Calculated properties

r²SCAN shifted to the HSE06 gap gives Na4Er3InO8 [R-3m] an ordinary-ray index of refraction at a wavelength of 589 nm of 1.88 and a refractive index nc at 589 nm of 1.79.